DFT-r2SCAN run on Al2Cu3AgIr2 in #160, +2% equibiaxial strain in (0001) finished: out-of-plane strain ε⊥ for the (0001) orientation = -1.066 %
HISS run on Sc2AgLiSe4 in #82 finished: compression modulus = 40 GPa